Computed values

Calculations on the complex formed by a magnesium substitutional on indium and a molybdenum substitutional on indium in bixbyite In2O3 (charge +1, spin 1/2, on the In site with 6 O at a mean 2.18 Å and the In site with 6 O at a mean 2.19 Å, about C1 symmetry, nucleus: In with 6 O at 2.10 to 2.39 Å, 3.39 Å from the atom with the most spin) with PBEsol on HSE06 geometries (remark: rough, as it's sensitive to the k-mesh; the isotropic part lacks core polarization) yield an isotropic ¹¹⁵In hyperfine coupling a of 44.0 MHz and an axial ¹¹⁵In hyperfine coupling b (A∥ = a + 2b) of 0.92 MHz.